DFT results

gas-phase reaction Cu(acac)2 → Cu(acac)(CH3) + CH3C(O)CHCO, acac: acetylacetonate | ωB97M(2)//PBE0-D3(BJ) (remark: not checked against measurements) | molar enthalpy of reaction at 298 K 254.2 kJ/mol
gas-phase reaction GeI4 + HF → GeFI3 + HI | ωB97M(2)//PBE0-D3(BJ) | reaction enthalpy change, ΔH_rxn (298 K) 24.0 kJ/mol
gas-phase reaction Ti(C6H6)2 → Ti(C6H6) + C6H6 | CCSD(T)//PBE0-D3(BJ) (remark: not checked against measurements; the program warned about an electronic state; a ground state's spin is unsure) | molar enthalpy of reaction at 298 K 392.8 kJ/mol
gas-phase ligand exchange Mo(N(CH3)2)4 + SiH2Cl2 → Mo(N(CH3)2)3Cl + SiH2ClN(CH3)2 | r²SCAN-D4//ωB97X-D3(BJ) (remark: not checked against measurements) | enthalpy change from reactants to products at 298 K -43.4 kJ/mol
gas-phase reaction Si(CH3)2(N(CH3)2)2 + SiF(OSiH3)3 → SiF(CH3)2(N(CH3)2) + Si(OSiH3)3(N(CH3)2), second reactant: a molecular model of a fluoride; surface modeled: silica | ωB97M-V//ωB97X-D3(BJ) (remark: not checked against measurements) | enthalpy change from reactants to products at 298 K -17.0 kJ/mol | molar Gibbs energy change on reaction at 100 °C and a pressure of 1 bar -22.1 kJ/mol | molar Gibbs energy change on reaction at 200 °C and a pressure of 1 bar -23.5 kJ/mol | molar Gibbs energy change on reaction at 300 °C and a pressure of 1 bar -24.9 kJ/mol | molar Gibbs energy change on reaction at 400 °C and a pressure of 1 bar -26.3 kJ/mol
the gas-phase oxidative addition Ir(acac)(CO) + HI → IrH(acac)I(CO), acac: acetylacetonate | PW6B95-D3(BJ)//ωB97X-D3(BJ) (remark: the same calculation in ωB97M-V missed its lab check on transition metals' reaction enthalpies) | enthalpy change from reactants to products at 298 K -230.7 kJ/mol
gas-phase reaction GaH2(iBu) → GaH + isobutane | PBE0-D3(BJ) (remark: not checked against measurements) | reaction enthalpy change, ΔH_rxn (298 K) 48.8 kJ/mol | entropy change of the reaction at 298 K and 1 bar 129 J/(mol K)
gas-phase ligand exchange Mo(CH2CHCH2)Cp(CO)2 + AlCl3 → Mo(CH2CHCH2)Cl(CO)2 + AlCpCl2 | PBE0-D3(BJ)//ωB97X-D3(BJ) (remark: not checked against measurements) | enthalpy change from reactants to products at 298 K 154.8 kJ/mol